Calculated properties

| Compound | System | Theory | Remark | Result |
|---|---|---|---|---|
| gaseous SiMe2(OtBu) | name: (tert-butoxo)dimethylsilicon | ωB97M-V//ωB97X-D3(BJ) | not checked against measurements | vertical ionization energy 6.86 eV; adiabatic ionization energy 5.59 eV; vertical electron affinity 0.37 eV; adiabatic electron affinity 1.05 eV; anion vertical detachment energy 1.60 eV |
| HfO2:Zr in the polar orthorhombic phase at 50% cation substitution, the dopants filling adjacent (010) cation planes in turn | Hf16Zr16O64 cell at its equilibrium lattice parameters | r²SCAN+rVV10 | not checked against measurements | mean optical permittivity 4.90 |
| AlMe3 adsorbed on hydroxylated α-Al2O3(0001), with 15.3 bridging OH per nm² | molecular adsorbate, areal density 0.73 nm⁻² | r²SCAN+rVV10 | not checked against measurements | adsorption energy (against half a free Al2Me6 molecule) -1.16 eV |
| hexagonal MoP | - | rev-vdW-DF2 | - | shortest Mo-Mo distance 3.196 Å; shortest Mo-P distance 2.457 Å; shortest P-P distance 3.196 Å |